DFT results

EAM (force field) predicts that Fe2CoNi2 (Imm2) has a Debye temperature Θ_D from the average sound velocity of 371.6 K.
PET-OMat-S+D3(BJ) (machine-learned potential) gives InAlAsSb (#6) a Debye temperature Θ_D from the average sound velocity of 248.3 K.
GFN1-xTB (tight binding) gives Si3Ge (P-4m2) a Debye temperature Θ_D from the average sound velocity of 452.5 K.
MACE-MPA-0 (machine-learned potential) predicts that Au9Cd3SnPb2 (#146) has a Debye temperature Θ_D from the average sound velocity of 105.3 K.
SevenNet-l3i5 (machine-learned potential) gives Ga3Al2P4As (#44) a Debye temperature Θ_D from the average sound velocity of 393.1 K.
DFT (PBE) gives ordered Sc0.5Al0.5N (#123) a Debye temperature Θ_D from the average sound velocity of 968.4 K.
DFT-LDA predicts that ordered GeTe0.25Se0.75 (#160) has a Debye temperature Θ_D from the average sound velocity of 273.6 K.
PET-OMAD-S (machine-learned potential) gives L10 PdPt a Debye temperature Θ_D from the average sound velocity of 249.1 K.
SevenNet-l3i5 (machine-learned potential) predicts that Al3GaTe3Se (#71) has a Debye temperature Θ_D from the average sound velocity of 271.3 K.
DFT-LDA gives Au4O3S3 (#5) a Debye temperature Θ_D from the average sound velocity of 228.1 K.
DFT (PBE) predicts that VW2N3 (#38) has a Debye temperature Θ_D from the average sound velocity of 611.5 K.
MACE-MPA-0 (machine-learned potential) gives MgZnSiS4 (#74) a Debye temperature Θ_D from the average sound velocity of 374.0 K.